Simulation summary

pristine (100) surface of TiN, reaction HfCl4 → HfCl3* + Cl* at a full inhibitor layer of pyridine (bound by pyridine → C5H4N* + ½ H2; 4.5 per nm²), 1.78 nm² surface unit cell, gas-phase pressure of 10 Pa; transition-state theory on r2SCAN+rVV10 (remark: not checked against measurements; from a constrained structure, not a true saddle; other bonds change too; the inhibitors move aside, over an unknown barrier; the product can fall back, so it assumes a further step that takes 1 s; the top may be a constrained point on the way into the layer; the top may be too high; with estimated vibrations); log10 of the site-normalized net reaction rate in s⁻¹ at 150 °C, with competing channels neglected -14.1
a-HfO$_{2}$ slab with 6.7 surface OH per nm², reaction C6H4N3* + H* → benzotriazole at a full inhibitor layer of benzotriazole (bound by benzotriazole + OH* → C6H4N3* + H2O; 4.2 per nm²), 1.19 nm² supercell; transition-state theory on rev-vdW-DF2//r2SCAN+rVV10 (remark: r2SCAN+rVV10 missed its lab check on layers' densities and losses; one patch of a glass that a learned potential made); activation energy of the forward reaction from the local Arrhenius slope at 250 °C 0.25 eV; log10 of the first-order rate constant of the forward reaction in s⁻¹ at 250 °C 10.0; base-10 logarithm of the reverse rate coefficient in s⁻¹ at 250 °C 11.9; Arrhenius activation energy for product desorption into the gas phase at 250 °C 0.94 eV; log10 of the rate coefficient for desorption of the gaseous product in s⁻¹ at 250 °C 8.4